Computed values

[r²SCAN+rVV10] GeS₂ with an amorphous structure, reaction S-S + H2O → S-OH + H-S of one molecule with one S-S bond, at one 2.05 Å bond picked as typical, with the attacked S bonded to 1 S and 1 Ge, and the leaving S to 1 S and 1 Ge at an angle of 101° to the bond, with the molecule beside it, before it reacts (remark: a learned potential made the glass): separation between the attacked S and the departing S = 2.06 angstrom, d(S–O) between the attacked atom and the O from the molecule = 2.93 angstrom, distance between the O of the molecule and the transferred H = 0.97 angstrom, r(leaving S···transferred H) = 2.95 angstrom